Computed values

α-cristobalite SiO2(101) with 4.9 single silanols per nm², reaction O-SiH3* + H2Se → O-SiH2(SeH)* + H2 (co-reactant's ligand exchange; following O-H* + SiH3(NiPr2) → O-SiH3* + HNiPr2; the grafted Si is bonded to one O of the surface), 1.63 nm² cell
functional: transition-state theory on rev-vdW-DF2//r2SCAN+rVV10
remark: r2SCAN+rVV10 missed its lab check on barriers
log10 of the rate constant of crossing the barrier in s⁻¹ (from the adsorbed state, 300 °C): -3.3
log10 of the rate constant of crossing the barrier in s⁻¹ (from the adsorbed state, 400 °C): -1.2

bromine-passivated Si(100)-2×1 surface with one bromine atom on each dimer atom, etch step (*Si)2(*SiBr)SiBr + H2O(g) + H2O(g) → (*Si)2(*SiBr)Si(OH) + HBr(g) + H2O(g) (H2O replacing Br, with a second H2O as the proton's relay), simulation box with 1.18 nm² in-plane area
functional: transition-state theory on r2SCAN+rVV10
remark: this method missed its lab check on barriers; the products lie above the transition state
log10 of the rate constant of crossing the barrier in s⁻¹ (from the adsorbed state, 25 °C): 0.4
log10 of the rate constant of crossing the barrier in s⁻¹ (from the adsorbed state, 250 °C): 3.5
log10 of the rate constant of crossing the barrier in s⁻¹ (from the adsorbed state, 600 °C): 5.0

β-Si3N4(0001) with 6.0 NH2 and 6.0 NH per nm², reaction Ga-N-H* + BCl3 → Ga-N-BCl2* + HCl (next cycle's ligand exchange; following N-H* + GaMe3 → N-GaMe2* + CH4 and then N-GaMe2* + NH3 → N-GaMe(NH2)* + CH4 and then N-GaMe(NH2)* + NH3 → N-Ga(NH2)2* + CH4; the grafted Ga is bonded to one N and one NH2 of the surface), 1.50 nm² cell
functional: transition-state theory on HSE06-D3(BJ)//r2SCAN+rVV10 with a ωB97M-V cluster correction
remark: r2SCAN+rVV10 missed its lab check on barriers; the products lie above the transition state
log10 of the rate constant of crossing the barrier in s⁻¹ (from the adsorbed state, 100 °C): 0.9
log10 of the rate constant of crossing the barrier in s⁻¹ (from the adsorbed state, 200 °C): 3.5
log10 of the rate constant of crossing the barrier in s⁻¹ (from the adsorbed state, 300 °C): 5.2
log10 of the rate constant of crossing the barrier in s⁻¹ (from the adsorbed state, 400 °C): 6.4

Ge(111):H (1 H per top Ge), etch step (*Ge)GeH3 + HF(g) + H2O(g) → *GeH + GeH3F(g) + H2O(g) (HF breaking the last Ge-Ge back bond, with H2O as the proton's relay), simulation box with 1.25 nm² in-plane area
functional: transition-state theory on HSE06-D3(BJ)//r2SCAN+rVV10
remark: r2SCAN+rVV10 missed its lab check on barriers
log10 of the rate constant of crossing the barrier in s⁻¹ (from the adsorbed state, 25 °C): -17.7
log10 of the rate constant of crossing the barrier in s⁻¹ (from the adsorbed state, 250 °C): -5.9
log10 of the rate constant of crossing the barrier in s⁻¹ (from the adsorbed state, 600 °C): 0.3

α-Al2O3(0001), hydroxylated, 15.3 bridging OH groups/nm², reaction O-H* + O-AlCl2* → (O)2AlCl* + HCl (later ligand exchange; following O-H* + AlCl3 → O-AlCl2* + HCl; the grafted Al is bonded to one O and two OH of the surface), slab model with a 1.37 nm² lateral cell
functional: transition-state theory on RPBE//r2SCAN+rVV10
remark: r2SCAN+rVV10 missed its lab check on barriers
log10 of the rate constant of crossing the barrier in s⁻¹ (100 °C): 6.5
log10 of the rate constant of crossing the barrier in s⁻¹ (200 °C): 7.8
log10 of the rate constant of crossing the barrier in s⁻¹ (300 °C): 8.6
log10 of the rate constant of crossing the barrier in s⁻¹ (400 °C): 9.2

hydroxyl-terminated β-Ga2O3(010), 5.8 terminal OH and 5.8 bridging OH per nm², reaction O-In(acac)2* + H2O → O-In(OH)(acac)* + Hacac (co-reactant's ligand exchange; following O-H* + In(acac)3 → O-In(acac)2* + Hacac; the grafted In is bonded to one O and two OH of the surface), slab model with a 1.37 nm² lateral cell
functional: transition-state theory on r2SCAN+rVV10
remark: this method missed its lab check on barriers; a higher saddle may lie on the way; a lower path may exist; the barrier may be largely the molecule's release from another site; the reference surface relaxed to a lower form
log10 of the rate constant of crossing the barrier in s⁻¹ (from the adsorbed state, 400 °C): 1.1